Computed values

Compound  System  Theory  Remark  Reaction energy ΔE of the surface conversion [eV]
bare amorphous HfO2  reaction Hf* + WCl6(g) → [1 W in Hf's place, with 2 Cl adsorbed]* + HfCl4(g) at a top Hf atom (originally bonded to 5 O), 1.19 nm² cell  r2SCAN+rVV10  not checked against measurements; one patch of a glass that a learned potential made  -3.42